DFT results

Crystal & Space group & Case & Theory & Theoretical least direct gap [eV] \\
\hline
RbAuI3 & C2/m & on the r2SCAN+rVV10 structure & G0W0 from r²SCAN & 1.10 \\